{"compound": "unimolecular decomposition of V(O)H3(g) to VH3(g) and O(g)", "method": "ωB97M-V//ωB97X-D3(BJ)", "remark": "not checked against measurements; unsure, as CCSD(T) disagrees", "bond strength (BDE, 0 K) [eV]": 5.80}